Computed values

With TASK, we obtain for Cd₂Hg₂SSe₃ (space group P3m1) an average electron effective mass of 0.09 m₀.

With HSE06, we obtain for PdAuAl₂ (space group Fm-3m) (remark: doubtful: it includes the strain energy of another functional's geometry) a formation energy from the elements of -0.7 eV atom⁻¹.

With GGA-PBEsol, we obtain for In₃Ga₂As₂Sb₃ (space group C2) a cell volume per atom of 30 Å3/atom.

Calculations on Co₃Pt₂Al₃ (space group R-3m) with SCAN+rVV10 yield an electronic density of states near the Fermi level (within about 0.2 eV) of 0.500 states/eV per atom, a spin polarization P close to the Fermi level of -39.56 % and a largest atomic spin magnetic moment of 1.936 μ_B.